Computed values

At the r2SCAN meta-GGA level, MgCoZn12 [No. 12] shows a Mg-site Vzz of -2.77 ×10²¹ V/m², an asymmetry parameter of the electric field gradient at Mg of 0.22, a magnitude of the Mg quadrupole coupling constant of 13.3 MHz, a highest nuclear quadrupole resonance frequency of magnesium of 3.96 MHz, a Co-site Vzz of 1.73 ×10²¹ V/m² and an asymmetry parameter of the electric field gradient at Co of 0.58.

At the r2SCAN meta-GGA level, SrMg11Cu [No. 12] shows a mean atoms-in-molecules (AIM) charge on Sr of 1.25 e and a mean atoms-in-molecules (AIM) charge on Cu of -4.55 e.